Simulation summary

Ru (P6₃/mmc), interstitial O (Oᵢ), p(H₂O) = p(H₂) = 1 bar, assuming no compound formation by r2SCAN+rVV10 on rescaled r2SCAN geometries (remark: the same calculation in r2SCAN missed its lab check on heats of solution) → log10 of the oxygen solubility (atoms per host atom) at 100 °C -48.8, log10 of the oxygen solubility (atoms per host atom) at 400 °C -28.0, log10 of the oxygen solubility (atoms per host atom) at 800 °C -18.3
Co (P6₃/mmc), interstitial O (Oᵢ), 1 bar O₂ atmosphere, ferromagnetic host, assuming solid solution only with no compound formed by r2SCAN on rescaled RPBE geometries (remark: the same calculation in RPBE missed its lab check on heats of solution; this functional tends to overestimate metals' moments; beyond the dilute limit, so only a formal value) → log10 of the oxygen solubility (atoms per host atom) at 100 °C -0.3
Nb (Im3̄m), interstitial O (Oᵢ), 1 bar O₂ atmosphere, in the absence of compound formation by r2SCAN meta-GGA (remark: this method missed its lab check on heats of solution; beyond the dilute limit, so only a formal value) → log10 of the oxygen solubility (atoms per host atom) at 100 °C 54.1, log10 of the oxygen solubility (atoms per host atom) at 400 °C 28.2, log10 of the oxygen solubility (atoms per host atom) at 800 °C 16.2